Calculations on the reaction GaH(g) → GaH* (adsorption of a growth species) on 2×2 Ga adatom structure of clean GaN(0001) (1.05 nm² cell) with rev-vdW-DF2//r²SCAN+rVV10 (remark: not checked against measurements) yield an adsorption energy (negative if bound) of -2.49 eV.
Calculations on AlMe3 adsorbed on β-Si3N4(0001) with 6.0 OH and 6.0 NH per nm² (coverage 0.67 per nm², intact) with r²SCAN+rVV10 (remark: not checked against measurements; the surface is metastable, as it has a lower form) yield an adsorption energy (against half a free Al2Me6 molecule) of -0.62 eV.
Calculations on AlCl3 adsorbed on Si(111), with one CH3 on each top Si atom (coverage 0.87 per nm², intact) with r²SCAN+rVV10 (remark: not checked against measurements) yield an adsorption energy (against half a free Al2Cl6 molecule) of 0.11 eV.
With ωB97M-V//r²SCAN+rVV10, we obtain for AlMe3 adsorbed on amorphous HfO2 with 6.7 F per nm² (coverage 0.84 per nm², intact) (remark: not checked against measurements; one small patch, and a learned potential made the glass; the surface is metastable, as it has a lower form) an adsorption energy (against half a free Al2Me6 molecule) of -1.27 eV.
With HSE06-D3(BJ) on r²SCAN+rVV10 geometries, we obtain for a single CH₄ molecule interacting with a perfect freestanding hexagonal SiO₂ bilayer (remark: r2SCAN+rVV10 missed its lab check on the few such cases measured) an adsorption energy (in its physisorption well, negative if bound) of -0.139 eV and an energy relative to the free gas (in its well within the opening) of 0.432 eV.
Calculations on a single H₂ molecule on freestanding graphene with a pore formed by removing one six-carbon ring and substituting N for the 6 edge atoms with HSE06-D3(BJ) on r²SCAN+rVV10 geometries (remark: r2SCAN+rVV10 missed its lab check on the few such cases measured; the molecule can also react with the sheet) yield an adsorption energy (in its physisorption well, negative if bound) of -0.102 eV.
Calculations on AlMe2Cl adsorbed on AlN(0001), with NH2 on three in four of the top Al atoms and NH3 on the rest (coverage 1.00 per nm², intact) with RPBE-D3//r²SCAN+rVV10 (remark: not checked against measurements; the slab has an unscreened polarization field) yield an adsorption energy (against half a free [AlMe2Cl]2 molecule) of -0.74 eV.
Calculations on one H2 molecule on free-standing pristine monolayer 1T-PtSe2 with r²SCAN+rVV10 (remark: r2SCAN+rVV10 missed its lab check on the few such cases measured) yield an adsorption energy (in its physisorption well, negative if bound) of -0.027 eV.
Calculations on atomic H on the Si-terminated MnP-type RhSi(011) surface (axes b < a < c, 1.3 H atoms/nm², most stable site) with RPBE on rescaled rev-vdW-DF2 geometries (remark: the same calculation in rev-vdW-DF2 missed its lab check on pure metals) yield an adsorption energy (H taken from gaseous ½ H2, negative if exothermic) of -0.11 eV.
With r²SCAN+rVV10 on rescaled rev-vdW-DF2 geometries, we obtain for Si adsorbed on Ru(101̄0) (1.4 Si atoms/nm², most stable site) (remark: the same calculation in rev-vdW-DF2 missed its lab check on pure metals) an adsorption energy (Si taken from solid Si, negative if exothermic) of -1.60 eV.
Calculations on C/IrSi(011) (Si-terminated surface) (axes b < a < c, 1.3 C atoms/nm², most stable site) with r²SCAN+rVV10 on rescaled rev-vdW-DF2 geometries (remark: the same calculation in rev-vdW-DF2 missed its lab check on pure metals) yield an adsorption energy (C taken from gaseous CH4 minus 2 H2, negative if exothermic) of 2.89 eV.
With BEEF-vdW on rescaled rev-vdW-DF2 geometries, we obtain for P* on Al/Sc-terminated Al₃Sc(111) (1.1 P atoms/nm², most stable site) (remark: the same calculation in rev-vdW-DF2 missed its lab check on pure metals) an adsorption energy (P taken from gaseous PH3 minus 3/2 H2, negative if exothermic) of -1.30 eV.
With RPBE-D3(0) on r²SCAN+rVV10 geometries, we obtain for one He atom on free-standing graphene with a divacancy whose 4 rim atoms are replaced by N (remark: r2SCAN+rVV10 missed its lab check on the few such cases measured) an adsorption energy (in its physisorption well, negative if bound) of -0.040 eV.